Computed values

Crystal	Method	Remark	Forward E_b with the local minimum just ahead of the TS on the path as initial state [eV]	Reverse barrier from the local minimum just after the transition state [eV]
cyclo[CCCHCHCHCH]_ad → CCHCHCHCHC_ad on the (101̄5) surface of Ru	non-spin-polarized r2SCAN+rVV10//rev-vdW-DF2	the same calculation in rev-vdW-DF2 missed its lab check; these minima needn't be the lowest	0.538	1.291